At the DFT-r2SCAN level, Lu4Pt7Ge6 [Im-3m] shows a ΔHf of -1.0 eV per atom.
According to DFT-r2SCAN, TlMnS2 [C2/m] has a computed bandgap of 0.3 eV.
According to r²SCAN+U, LiAlVF6 [P-31c] has a min(E_non-FM) − EFM of -1 meV per magnetic atom.
At the DFT-PBE level, Li₉CuO₂(O₂)₄ [C2/m] shows a ΔHf of -1.3 eV per atom.
According to DFT-r2SCAN, Ba₂FeSbO₆ [R3̄m] has a magnetization M of 0.0 μB per atom.
According to vdW-DF-cx, LiSnN [P6₃mc] has a ΔHf of -0.3 eV per atom.
At the r²SCAN+U level, Cu₆CrO₈ [Fm3̄m] shows a cell volume per atom of 12 Å³ per atom.
At the r²SCAN+rVV10 level, alpha-germanium monoselenide shows a density ρ of 5.32 g/cm^3 and a cohesive energy (E_coh) of 3.59 eV per atom. Experimentally, it has a density of 5.529 g/cm³ (orthorhombic) and a cohesive energy of 642 kJ/mol (heats of formation).
At the DFT-PBE level, Ce3Si5P [P-62m] shows a cell volume per atom of 20 Å³ per atom.
At the DFT-HSE06 level, Hg₃Au₂S₄ [Pban] shows a computed minimum direct band gap of 2.71 eV.
At the DFT-r2SCAN level, α-FeSO4 [Cmcm] shows a maximum local magnetic moment of 3.40 μ_B, a magnetisation μ0M of 0.00 T and a min(E_non-FM) − EFM of -11 meV per magnetic atom. Experiment gives it an ordered moment of 4.1 μB (CrVO4 type, for Fe).
At the DFT-r2SCAN level, LaGdNi₂ [Amm2] shows a shear modulus of elasticity of 18 GPa and a Young's modulus (Y) of 49 GPa.
At the r²SCAN+U+rVV10 level, CoN₂O₂F₄ [P1̄] shows a density ρ of 2.99 g/cm^3, an energy above the convex hull of competing phases of 80 meV per atom and a DOS at the Fermi level of 0.13 per eV per atom.
At the AFQMC on cohesion (against r²SCAN) level, LiBeBO₃ [Cc] shows an AFQMC correction to the cohesive energy of -0.04 eV per atom.
According to DFT-r2SCAN, YZr₂CuGa₂ [Cmcm] (spin-unpolarized) has a ΔHf of -0.5 eV per atom.
According to vdW-DF3-opt2, rock-salt lanthanum monotelluride [Fm3̄m] has a density ρ of 6.64 g/cm^3, an energy above the convex hull of competing phases of -103 meV per atom and a DOS at the Fermi level of 0.75 per eV per atom. Experimentally, it has a density of 6.68 g/cm³ (cubic, theoretical density).